When Hf diffusion in Rh (bulk) is calculated with DFT (r2SCAN) (remark: this method missed its lab check), the migration energy of the Hf–vacancy pair on Rh sites is 1.88 eV.